Si replacing N in AlN (aluminium nitride) (charge +2, spin 3/2, about C3v symmetry, nucleus: Al with 3 N at 1.84 Å and 1 Si at 2.39 Å, 2.39 Å from the atom with the most spin, mean of 3 alike) was studied in DD-PBE0 on HSE06 geometries, where its ²⁷Al quadrupolar coupling constant equals 16.4 MHz and its integrated spin magnetization in the atom's Voronoi volume equals 0.162 electrons.